Task: estimate the LDA result for a Se-for-C substitution in Nb4CN3 (Cmm2, #35) (1 out of 4) (remark: doubtful).
Answer: electronic density of states near the Fermi level (within about 0.4 eV) 0.263 states/eV per atom

Task: estimate the PBE result for a (101)-oriented surface of RhPt (P4/mmm, #123) (15.8 Å thick layer).
Answer: workfunction 5.42 eV